First-principles data

orthorhombic AlRu3Ni4 in Pmmm, #47 by r2SCAN → longest distance from Al to its first shell of neighbours 2.582 Å